DFT results

According to r²SCAN+rVV10, monoclinic BaSr<sub>2</sub>Ir (Cm) has a magnitude of the Ir quadrupole coupling constant of 101 MHz and a highest ν<sub>NQR</sub>(Ir) of 51.4 MHz.
According to r²SCAN + spin-orbit coupling, tetragonal ScCo<sub>4</sub>Si<sub>2</sub> (P4<sub>2</sub>/mnm) has a magnetocrystalline anisotropy energy per unit volume of 1.00 MJ/m³, a magnetic anisotropy energy (MAE) of 0.14 meV per magnetic atom, an anisotropy field B<sub>a</sub> of 3.4 T, a hardness parameter κ of 1.53 and a theoretical maximum energy product of 107 kJ/m³.
According to r²SCAN, trigonal Ir<sub>2</sub>PdZn<sub>6</sub> (P-31m) has an electric field gradient V<sub>zz</sub> at Ir of -27.5 ×10²¹ V/m², an iridium electric field gradient (EFG) asymmetry parameter of 0.00, a magnitude of the Ir quadrupole coupling constant of 543 MHz and a highest ν<sub>NQR</sub>(Ir) of 272 MHz.
At the r²SCAN level, monoclinic Li<sub>2</sub>CeBiSe<sub>4</sub> (P2/m) shows a volume per atom of 24.9 Å^3/atom.
At the r²SCAN level, Ca(HF2)2 (Fddd) (at 300 K) shows a lattice thermal conductivity along the a axis of 3.8 W/(m K), a κ<sub>L</sub> along b of 3.6 W/(m K) and a lattice thermal conductivity κ<sub>l</sub> in the c direction of 2.1 W/(m K).
According to r²SCAN, the 193Ir Mössbauer effect in tetragonal Y<sub>5</sub>Ir<sub>2</sub>Ge (I4/mcm) has a QS(Ir) of -2.91 mm/s, an electric field gradient V<sub>zz</sub> at Ir of -18.3 ×10²¹ V/m² and an iridium electric field gradient (EFG) asymmetry parameter of 0.44.
According to r²SCAN, the 193Ir Mössbauer effect in tetragonal LaIrGa<sub>5</sub> (P4/mmm) has a QS(Ir) of 0.32 mm/s, an electric field gradient V<sub>zz</sub> at Ir of 2.08 ×10²¹ V/m² and an iridium electric field gradient (EFG) asymmetry parameter of 0.00.
According to r²SCAN, tetragonal Mg<sub>6</sub>ZnCoO<sub>8</sub> (P4/mmm) has a lowest magnon propagation speed of 0.92 km s⁻¹.
According to HSE, Ag on In's site in AgIn2AsS2 (I-4m2) has a (1-/2-) CTL above the VBM of 0.76 eV and a (1-/2-) CTL below the CBM of 0.04 eV.
At the r²SCAN + spin-orbit coupling level, orthorhombic TiV<sub>3</sub> (Cmcm) shows a magnetocrystalline anisotropy energy per unit volume of 0.0004 MJ/m³ and a magnetic anisotropy energy (MAE) of 0.00 meV per magnetic atom.
At the r²SCAN level, the 197Au Mössbauer effect in tetragonal ZrTiPdAu (P4mm) shows a QS(Au) of -2.26 mm/s, an electric field gradient V<sub>zz</sub> at Au of -21.3 ×10²¹ V/m² and a gold electric field gradient (EFG) asymmetry parameter of 0.00.
According to r²SCAN, hexagonal Hf<sub>3</sub>NiAu<sub>2</sub>Zn<sub>3</sub> (P-62m) has an electric field gradient V<sub>zz</sub> at Au of 24.6 ×10²¹ V/m², a gold electric field gradient (EFG) asymmetry parameter of 0.00, a magnitude of the Au quadrupole coupling constant of 326 MHz and a highest ν<sub>NQR</sub>(Au) of 163 MHz.
At the r²SCAN + spin-orbit coupling level, orthorhombic Ba<sub>2</sub>BiInSe<sub>5</sub> (Cmc2<sub>1</sub>) shows an intrinsic carrier concentration n<sub>i</sub> at T = 600 K of 1.9e+14 cm⁻³.
At the r²SCAN level, 193Ir Mössbauer spectroscopy of Y2NiIrAl (Imm2) shows a QS(Ir) of -4.94 mm/s, an electric field gradient V<sub>zz</sub> at Ir of -28.6 ×10²¹ V/m² and an iridium electric field gradient (EFG) asymmetry parameter of 0.88.
According to HSE, a tungsten antisite on the sulfur site (WS) in 3R-WS<sub>2</sub> (R3m) (Wyckoff site 3a, x = 0, y = 0, z = 0.42) (remark: further charges may be stable) has a (1+/0) CTL above the VBM of 0.42 eV and a (1+/0) CTL below the CBM of 1.18 eV.
According to r²SCAN with HSE06 band edges, niobium incorporated on the hafnium sublattice (NbHf) in triclinic HfZr<sub>3</sub>O<sub>8</sub> (P1) has a (1+/0) CTL above the VBM of 3.98 eV, a (1+/0) CTL below the CBM of 1.55 eV and a (0/1-) CTL below the CBM of 1.19 eV.
At the r²SCAN level, rhombohedral SrLaFe<sub>2</sub>O<sub>6</sub> (R32) shows an asymptotic Curie temperature of 252 K.
At the r²SCAN level, hexagonal Cs<sub>3</sub>B<sub>6</sub>H<sub>12</sub>Se<sub>4</sub>Br (P6<sub>3</sub>mc) (300 K) shows a four-phonon percentage of the total scattering rate of heat-carrying phonons of 19 and a percent of lattice heat conduction due to interband phonon tunneling of 28.
According to r²SCAN, tetragonal Ti<sub>3</sub>PtO (I4/mcm) has an elastic tensor component C<sub>12</sub> of 185 GPa and an elastic tensor component C<sub>44</sub> of 29.4 GPa.
According to r²SCAN, the 193Ir Mössbauer effect in tetragonal Rh<sub>4</sub>IrPd (P4/mmm) has a QS(Ir) of 0.14 mm/s, an electric field gradient V<sub>zz</sub> at Ir of 0.90 ×10²¹ V/m² and an iridium electric field gradient (EFG) asymmetry parameter of 0.00.
According to r²SCAN, monoclinic BaPd(SeO<sub>3</sub>)<sub>2</sub> (C2/c) has an rms vibrational amplitude of barium along a single axis at T = 0 K of 0.041 angstrom, an rms vibrational amplitude of palladium along a single axis at T = 0 K of 0.039 angstrom, an rms vibrational amplitude of selenium along a single axis at T = 0 K of 0.043 angstrom and an rms vibrational amplitude of oxygen along a single axis at T = 0 K of 0.067 angstrom.
According to r²SCAN+rVV10, In2Se3-tet on PbBi2Te4 has an interlayer dipole step of -0.007 eV.
At the r²SCAN with HSE06 band edges level, a niobium antisite on the aluminum site (NbAl) in monoclinic AlNbO<sub>4</sub> (under the most favorable growth conditions for the defect) (remark: further charges may be stable) shows a ΔE<sub>f</sub>(q = +2) with the Fermi energy at the VBM of -6.85 eV, a ΔE<sub>f</sub>(q = +1) with the Fermi energy at the VBM of -3.06 eV, a ΔE<sub>f</sub>(q = 0) with the Fermi energy at the VBM of 1.28 eV and a ΔE<sub>f</sub>(q = -1) with the Fermi energy at the VBM of 5.86 eV.
According to r²SCAN, monoclinic La<sub>2</sub>Ir<sub>2</sub>Si (C2/c) has a magnitude of the Ir quadrupole coupling constant of 869 MHz and a highest ν<sub>NQR</sub>(Ir) of 446 MHz.